At the DFT (r2SCAN) level, Hf1 Ru4 Si3 (Im-3m) shows a density of 10.32 g cm⁻³, a mean NN distance of 2.592 Å, an a-axis lattice constant of 5.987 Å, an average distance from Si to its 8 nearest neighbors of 2.592 Å and an average distance from Hf to its 8 nearest neighbors of 2.592 Å.

According to BLYP, F6 Na1 Ru1 (R-3) (biaxial ε∥ = +1%, (0001) plane) has a lowest zone-center optical phonon frequency (negative if imaginary) of 90.42 1/cm.

At the PBE0 level, As1 H2 Na1 (Cm) shows a volume of 16.9 Å3/atom.

According to HSE03, Au1 La2 Zn3 (Pmm2) has an average DOS within approximately ±0.4 eV of the Fermi level of 0.742 states/eV per atom.

According to DFT-PBEsol, Pb5 Se4 Te1 (I4/mmm) (remark: doubtful: the gap is so narrow that the bands may be crossed or inverted) has a calculated smallest valence-to-conduction band gap at the same k-point of 0.132 eV.

According to vdW-DF-C09, Ag1 Cu1 S2 Tl2 (P-4m2) has a volume of 21.7 Å3/atom.

According to rVV10, I2 Se2 Zr1 (C2/m) has a hole effective mass mh* harmonically averaged over directions of 1.183 m0, a Voigt–Reuss–Hill shear modulus of 10.56 GPa, a Hill Young's modulus EH of 27.07 GPa and a polycrystalline Poisson's ratio ν (Hill average) of 0.282.

According to DFT (LDA), Co1 Nb1 Ru1 Si2 (I-4m2) (in the unit cell of NbCoNiSi2) has an average DOS within approximately ±0.2 eV of the Fermi level of 0.657 states/eV per atom.